Simulation summary

* InO6RhSr3 [R-3c], electrons: HSE06+SOC Seebeck coefficient S at room temperature and doping concentration 1e+18 cm⁻³ -382 μV/K, Seebeck coefficient S at room temperature and doping concentration 1e+19 cm⁻³ -194 μV/K, Seebeck coefficient S at room temperature and doping concentration 1e+20 cm⁻³ -59 μV/K
* MnCr2O4 [Fd-3m]: r2SCAN+U magnetic moment at the Mn site -4.02 μB, magnetic moment at the Cr site 2.44 μB